Calculated properties

At the PBEsol on HSE06 geometries level, a defect pair of the H interstitial and Ta incorporated on the Hf sublattice (H_{i}–Ta_{Hf}) in monoclinic hafnium oxide (charge +1, spin 1/2, about C1 symmetry, nucleus: O with 1 H at 1.91 Å, 1 Ta at 2.06 Å and 2 Hf at 2.08 to 2.14 Å, 2.06 Å from the atom with the most spin) (remark: this charge is never the stable one) shows an isotropic ¹⁷O hyperfine coupling a of 4.11 MHz, an axial ¹⁷O hyperfine coupling b (A∥ = a + 2b) of -3.17 MHz, a quadrupole coupling eQVzz/h of ¹⁷O of -1.55 MHz and a net spin on the atom (in its Voronoi cell) of 0.040 electrons. According to HSE06, Nb on Zr's site next to interstitial F in monoclinic ZrO2 (P21/c) (charge +1, spin 1/2, about C1 symmetry, nucleus: O with 3 Zr at 2.07 to 2.17 Å and 1 O at 2.25 Å, 2.25 Å from the atom with the most spin) (remark: a lower, rearranged state exists) has an isotropic ¹⁷O hyperfine coupling a of -46.9 MHz, an axial ¹⁷O hyperfine coupling b (A∥ = a + 2b) of -29.7 MHz, a quadrupole coupling eQVzz/h of ¹⁷O of -2.37 MHz, a field-gradient asymmetry η of 0.70, a net spin on the atom (in its Voronoi cell) of 0.175 electrons and a net s spin on the atom (in its PAW sphere) of 0.007 electrons. According to PBEsol on HSE06 geometries, a defect pair of the Cu interstitial and C incorporated on the O sublattice (Cu_{i}–C_{O}) in corundum (alumina) (charge 0, spin 1/2, about C1 symmetry, nucleus: O with 4 Al at 1.85 to 2.10 Å and 1 Cu at 2.10 Å, 2.1 Å from the atom with the most spin) has an isotropic ¹⁷O hyperfine coupling a of -19.6 MHz, an axial ¹⁷O hyperfine coupling b (A∥ = a + 2b) of -5.92 MHz, a quadrupole coupling eQVzz/h of ¹⁷O of 1.53 MHz and a net spin on the atom (in its Voronoi cell) of 0.033 electrons.